Calculated properties

AlIn2Ga3Sb6 (P31m) / PET-OMAD-S (machine-learned potential) / Hill shear modulus 22.58 GPa / polycrystalline Young's modulus (Hill) 58.02 GPa / highest phonon frequency at q = 0 for the cell used in the calculation 304.6 1/cm / excess enthalpy over a mechanical mixture of P3m1 InGaSb2 and P3m1 AlGaSb2 -2.281 meV atom⁻¹ / Hill-averaged Poisson ratio 0.285 / theoretical Vickers hardness (Hv, empirical model) 3.409 GPa
GeSb2Te4 (R3m), As atom occupying a Te lattice site (As(Te)) (next to 3 Sb), 1 in 16 / PET-OMat-S (machine-learned potential) (remark: doubtful: it includes the strain energy of another functional's geometry) / substitution energy 0.26 eV
InAl3C3 (P-6m2), Pb substituting for In, 1 in 4 / LDA / substitution energy 0.57 eV
LiTaO3 (Cmcm), (1 0 0) face, 9.9 Å film / LDA / ionization potential (IP) 7.87 eV
Ag3Cu3N2 (P-4m2), Cd atom occupying an Ag lattice site (Cd(Ag)) (site 2 of 2), 1 in 12 / LDA (remark: doubtful: it includes the strain energy of another functional's geometry) / substitution energy 0.67 eV
Mg3Au, (0001)-cut slab, about 8 Å thick, with Sc for the outermost Mg / r²SCAN / DOS within ~0.2 eV of EF 0.555 states/eV per atom
ordered Zr0.5Ti0.5N (R-3m) / LDA / cell volume per atom 10.3 Å3/atom
Mg3Al2N4 (C2/c) / PBEsol / cell volume per atom 10.8 Å3/atom
ordered Sn0.1Si0.4Ge0.5 (Cm) / HSE06@PBE / calculated largest eigenvalue gap in the neighborhood of the Fermi level 1.166 eV / calculated energy separation between the highest filled and lowest empty states 1.166 eV
CoAg (P-6m2), (11-20) face, 5.3 Å film / PBEsol / nearest-neighbor distance averaged over all atoms 2.403 Å / film thickness t from the outermost nuclear positions 4.265 Å / min. internuclear distance 2.192 Å
Nb2W2MoS10 (Cm), 2D sheet, 1 layer / rVV10 / work function Φ 5.96 eV
LiAgCl2 (R-3m), (11-20) face, 7.4 Å film / PBEsol / ionization potential (IP) 5.86 eV
AlAg (P4/mmm) / LDA / bulk resistivity × MFP, c direction 8.142 10⁻¹⁶ Ω m²
α-TiCl3 (R-3), sheet, 1 layer / HSE06 / calculated bandgap 2.64 eV
ScAlCO (R-3m), N substituting for C, 1 in 8 / LDA / calculated largest eigenvalue gap in the neighborhood of the Fermi level 0.429 eV / calculated energy separation between the highest filled and lowest empty states 0.000 eV
β-Ga2O3, (1 0 0) face, 17.9 Å film / SevenNet-l3i5 (machine-learned potential) / γ_surf 0.44 J/m²